Simulation summary

formula, symmetry, case, theory, remark, result
B4 zinc oxide, -, "substitutional N impurity at the O site paired with a substitutional S impurity at the O site, charge +2, spin 1/2, about C1 symmetry, nucleus: S with 1 N at 1.67 Å and 3 Zn at 2.33 to 2.38 Å, part of the defect, 1.67 Å from the atom with the most spin", HSE06, -, ³³S quadrupolar coupling constant C_Q 31.2 MHz; η_EFG 0.85; Voronoi atomic spin population ρ 0.339 electrons; local s-channel spin population (PAW-sphere projection) 0.006 electrons; spin-up minus spin-down p occupation in the atom's PAW sphere 0.203 electrons; d-projected spin magnetization within the atom's PAW sphere 0.008 electrons
ordered Hf0.5Zr0.5O2, "Pc, #7", "substitutional S impurity at the O site, polar orthorhombic phase, Hf and Zr in alternate (001) planes, charge +3, spin 1/2, on the O site with 2 Hf and 1 Zr at a mean 2.11 Å, about C1 symmetry, nucleus: S with 1 O at 1.64 Å, 1 Zr at 2.46 Å and 3 Hf at 2.51 to 3.03 Å, part of the defect and with the most spin", r²SCAN on HSE06 geometries, this charge is never the stable one, ³³S quadrupolar coupling constant C_Q 46.9 MHz; Voronoi atomic spin population ρ 0.431 electrons